Computed values

Q: What does r²SCAN shifted to the HSE06 gap give for Mn2GeTe2F2 (#115)?
A: The n_∞ is 3.62, the electronic dielectric constant is 13.1, the n at 589 nm is 3.66, the static electronic birefringence is 0.084, the 589 nm birefringence is 0.935 and the optical absorption edge at 1 μm⁻¹ (direct transitions only) is 0.81 eV.